Computed values

formula & system & method & remark & Ns↑ − Ns↓ in the atom's PAW sphere [electrons] & p contribution to the atom's net spin in its projector augmented-wave (PAW) sphere [electrons] & l = 2 spin population in the atom's PAW augmentation sphere [electrons] \\
\hline
amorphous InGaZnO4 (cooled at 3 K/ps) & Ga atom (neighbours O at 1.82, 1.86 and 1.86 Å; nearest metal Zn at 2.96 Å; 2.03 Å from the defect) with the most spin in its sphere at an O vacancy holding one H (charge 0; as H on metal; the missing O was bonded to 1 In, 1 Ga and 1 Zn; nearest metals Ga at 2.0 Å, In at 2.0 Å, Zn at 2.1 Å, Zn at 2.8 Å and Ga at 3.0 Å) & HSE06 on r2SCAN geometries & a learned potential made the glass; it may ionize in a larger cell; this form is never the stable one in HSE06 & 0.081 & 0.082 & 0.008 \\